{"compound": "VB on ZnO (10-10)", "method": "r2SCAN with HSE06 band edges", "remark": "this method failed its lab check", "n-type Schottky barrier [eV]": -0.20, "p-type Schottky barrier [eV]": 2.70}